r2SCAN gives a carbon-for-oxygen substitution in monoclinic HfO₂ (on the O site with 3 Hf neighbours at a mean 2.08 Å, net spin 1 μB at charge +1 and 0 μB at charge 0, in a metastable form at charge 0) (remark: it has rearranged away from the named sites; one charge is never the lowest (negative U); the carrier changes its orbital on the way; the host also self-traps holes; such barriers missed their lab check, and real ones can be far lower) a Marcus barrier for hole capture in charge state 0 of 0.32 eV.